hexagonal LiPt2Cu (P-6m2) | r2SCAN meta-GGA | energy of formation: -0.39 eV/atom
orthorhombic NdOsRhB2 (Fdd2) | r2SCAN meta-GGA | energy of formation: -0.67 eV/atom
NaAsTe2 (R-3m) | r2SCAN meta-GGA | energy of formation: -0.41 eV/atom
orthorhombic KP2 (Cmcm) | r²SCAN+rVV10 | energy of formation: -0.43 eV/atom